Calculated properties

VGaC2 (space group R3m, #160) (same cell size and shape as AlVC2) was studied in DFT (PBEsol), where its hole mass (harmonic mean over directions) equals 0.852 m_e.

Na2S3 (space group Cmc21) was studied in r2SCAN meta-GGA (remark: doubtful), where its hole mass (harmonic mean over directions) equals 1.582 m_e.

Zn2HgCdTe4 (space group R3m, #160) (+2.25% equibiaxial strain in (0001)) was studied in DFT (PBEsol) (remark: doubtful: the gap is so narrow that the bands may be inverted), where its hole mass (harmonic mean over directions) equals 0.068 m_e.

Within DFT (PBE), La2PbTiO6 (space group R-3) is found to have a hole mass (harmonic mean over directions) of 0.881 m_e.

TlGaSSe (space group P3m1) was studied in PBE+D3(BJ) (remark: doubtful: the gap is so narrow that the bands may be inverted), where its hole mass (harmonic mean over directions) equals 0.280 m_e.

ZnPbO2 (space group P4mm) (-1% uniaxial strain along [100]) was studied in DFT-LDA (remark: doubtful), where its hole mass (harmonic mean over directions) equals 0.814 m_e.

AlGa2In3P6 (space group Cm, #8) was studied in r2SCAN meta-GGA, where its hole mass (harmonic mean over directions) equals 0.264 m_e.

AlScN2 (space group R-3m, #166) (+1% equibiaxial strain in (10-10)) was studied in rev-vdW-DF2, where its hole mass (harmonic mean over directions) equals 0.481 m_e, its energy relative to the unstrained cell equals 2.929 meV/atom and its mean in-plane stress, positive in tension equals 4.689 GPa.

Within GLLB-SC, AlGa5P6 (space group P3m1, #156) is found to have a hole mass (harmonic mean over directions) of 0.309 m_e.

Within DFT (PBE), Mg3ZnO4 (space group R-3m) is found to have a hole mass (harmonic mean over directions) of 1.117 m_e.

Within DFT (PBE), Ga2YLaO6 (space group R32, #155) (remark: doubtful) is found to have a hole mass (harmonic mean over directions) of 1.652 m_e.

Within DFT (PBEsol), VTaO5 (space group Pnma, #62) (-2.4% equibiaxial strain in (001)) (remark: doubtful) is found to have a hole mass (harmonic mean over directions) of 1.848 m_e.